DFT results

With r2SCAN meta-GGA, we obtain for SrCa$_{2}$Zn$_{6}$ (P6/mmm, #191) a R at λ = 450 nm of 67 %, a R at λ = 550 nm of 66 %, a R at λ = 633 nm of 74 % and a R at λ = 650 nm of 78 %.
With r2SCAN meta-GGA, we obtain for Zr$_{2}$Mn$_{3}$Ni (R-3m, #166) a R at λ = 450 nm of 52 %, a R at λ = 550 nm of 56 %, a R at λ = 633 nm of 55 % and a R at λ = 650 nm of 56 %.
With r2SCAN meta-GGA, we obtain for Sr2AgSi3 (Fmmm) a R at λ = 450 nm of 45 %, a R at λ = 550 nm of 39 %, a R at λ = 633 nm of 36 % and a R at λ = 650 nm of 36 %.
Calculations on Sc$_{2}$MnAl (P4/mmm, #123) with r2SCAN meta-GGA yield a R at λ = 450 nm of 46 %, a R at λ = 550 nm of 48 %, a R at λ = 633 nm of 47 % and a R at λ = 650 nm of 47 %.
Calculations on Ca$_{2}$Pd$_{3}$Ge$_{4}$Si (P-4m2, #115) with r2SCAN meta-GGA yield a R at λ = 450 nm of 46 %, a R at λ = 550 nm of 49 %, a R at λ = 633 nm of 53 % and a R at λ = 650 nm of 54 %.
Calculations on CoPtGe$_{2}$ (P2$_{1}$/m, #11) with r2SCAN meta-GGA yield a R at λ = 450 nm of 46 %, a R at λ = 550 nm of 51 %, a R at λ = 633 nm of 53 % and a R at λ = 650 nm of 54 %.
With r2SCAN meta-GGA, we obtain for Er$_{5}$Ge$_{3}$C (P6$_{3}$/mcm, #193) a R at λ = 450 nm of 45 %, a R at λ = 550 nm of 42 %, a R at λ = 633 nm of 40 % and a R at λ = 650 nm of 40 %.
With r2SCAN meta-GGA, we obtain for RhPd$_{2}$In$_{4}$ (I4/mmm, #139) a R at λ = 450 nm of 47 %, a R at λ = 550 nm of 44 %, a R at λ = 633 nm of 42 % and a R at λ = 650 nm of 43 %.
Calculations on Zr2MoRu (P4/mmm) with r2SCAN meta-GGA yield a R at λ = 450 nm of 48 %, a R at λ = 550 nm of 54 %, a R at λ = 633 nm of 58 % and a R at λ = 650 nm of 59 %.
With r2SCAN meta-GGA, we obtain for Pd$_{6}$Ag$_{2}$S (Fm-3m, #225) a R at λ = 450 nm of 41 %, a R at λ = 550 nm of 41 %, a R at λ = 633 nm of 44 % and a R at λ = 650 nm of 46 %.
With r²SCAN+rVV10, we obtain for La$_{2}$Ni$_{2}$Te (P-6m2, #187) a R at λ = 450 nm of 44 %, a R at λ = 550 nm of 44 %, a R at λ = 633 nm of 44 % and a R at λ = 650 nm of 44 %.
Calculations on MoNi$_{2}$Au (P4/mmm, #123) with r2SCAN meta-GGA yield a R at λ = 450 nm of 61 %, a R at λ = 550 nm of 63 %, a R at λ = 633 nm of 61 % and a R at λ = 650 nm of 61 %.